According to a mean-field microkinetic model on rev-vdW-DF2 (worse than guessing on published processes), thermal TiAl ALD on TiAl(110) (γ phase, Al-terminated) with the pulse sequence Ti(N(CH3)2)4 → Al(CH3)2Cl → H2 (doses: 10 Pa for 2 s then 100 Pa for 10 s then 100 Pa for 10 s, with 5 s purges) (remark: this model missed its lab check; the model has no sink for the precursor's carbon, so any that stays limits growth; saturation is unsure, as dense layers rebuild the surface; the cycles deposit an excess of the co-reactant's metal, with solid AlN favoured; the co-reactant alone keeps depositing its own metal) has a net Al growth per cycle (400 °C) of 21 atoms/nm² and a net Ti growth per cycle (400 °C) of 0.00 atoms/nm².